Q: What does r²SCAN give for a (11-20) slab of Ga2NAs (R3m) (7.2 Å thick)?
A: The electron affinity is 4.35 eV.

Task: estimate the PBE result for a (010) slab of Ga4InAlP4As2 (Cm) (17.8 Å thick).
Answer: electron affinity 4.26 eV

Q: What does BLYP give for a (110) slab of zinc blende Si0.5Ge0.5 (4.0 Å film with H-terminated surfaces)?
A: The electron affinity is 2.77 eV.

Q: What does PBE give for a (010) slab of diniobium pentoxide (Pmmn) (19.3 Å thick)?
A: The electron affinity is 4.51 eV.
As measured, Nb2O5 (phase not stated) has an electron affinity of 4.25 eV.

Task: estimate the HSE06 result for a 2D sheet of ScHO2 (Cmc2_1) (3-layer stack).
Answer: electron affinity 0.89 eV

Q: What does r2SCAN+D3(BJ)-ATM give for a (10-10) slab of 6H-zinc monosulfide (11.1 Å thick)?
A: The electron affinity is 4.02 eV.
In experiments on ZnS (cubic, F-43m), the electron affinity is 3.9 eV (298 K).

Task: estimate the PBEsol result for a (11-20) slab of ordered PbS0.5Te0.5 (R-3m) (8.7 Å thick).
Answer: electron affinity 3.68 eV

Q: What does PBEsol give for a (101) slab of PdLi2H4 (I4/mmm) (3.7 Å thick)?
A: The electron affinity is 3.27 eV.

Q: What does PBE give for the (010) surface of GeSiN2O (Cm) (7.5 Å film)?
A: The electron affinity is 5.03 eV.

Q: What does PBEsol give for a (100) slab of CrLi2F6 (P4_2/mnm) (4.6 Å thick)?
A: The electron affinity is 7.55 eV.

Q: What does vdW-DF2 give for the (010) surface of Ta2O5 (Cmmm) (19.7 Å film)?
A: The electron affinity is 4.74 eV.
In experiments on Ta2O5 (phase not stated), the electron affinity is 3.3 eV.

Task: estimate the r2SCAN+D3(BJ)-ATM result for a (001) slab of rock salt scandium(III) nitride (20.3 Å thick).
Answer: electron affinity 3.41 eV

Q: What does PBEsol give for a film with its surfaces parallel to the (0001) planes of trisilicon tetranitride (ca. 7 Å thick, outermost nitrogen exchanged for phosphorus)?
A: The electron affinity is 4.37 eV.

Task: estimate the r²SCAN result for the (010) surface of Ga3PAs2 (Imm2) (12.0 Å film).
Answer: electron affinity 3.97 eV

Q: What does PBEsol give for a (100) slab of orthorhombic perovskite calcium manganese oxide (5.3 Å thick) (remark: not the ground state)?
A: The electron affinity is 4.30 eV.

Q: What does HSE06 give for a sheet of WMoTe4 (Cm) (2 layers) (remark: doubtful)?
A: The electron affinity is 3.62 eV.

Task: estimate the PBEsol result for the (100) surface of InAl4P3As2 (Imm2) (6.0 Å film).
Answer: electron affinity 5.11 eV

Q: What does r²SCAN give for a (11-20) slab of AlYN2 (R3m) (6.8 Å thick)?
A: The electron affinity is 1.85 eV.

Task: estimate the LDA result for a 2D sheet of ordered GeS0.5Se0.5 (P2_1/m) (4-layer stack).
Answer: electron affinity 3.90 eV

Task: estimate the r²SCAN result for the (010) surface of monoclinic Cu2GeS3 (Cc) (16.7 Å film).
Answer: electron affinity 4.47 eV

Q: What does PBE give for a (100) slab of mercury(II) sulfate (Pmn2_1) (16.4 Å thick)?
A: The electron affinity is 6.02 eV.

Task: estimate the optB86b-vdW result for a 2D sheet of InBiSnTe4 (R3m) (1 layer thick) (remark: doubtful).
Answer: electron affinity 4.67 eV

Q: What does PBE give for a (11-20) slab of ordered CdSe0.5Te0.5 (P3m1) (6.8 Å thick)?
A: The electron affinity is 3.98 eV.

Task: estimate the r²SCAN result for a (010) slab of Cd4BeSe2Te3 (Cm) (6.5 Å thick).
Answer: electron affinity 3.69 eV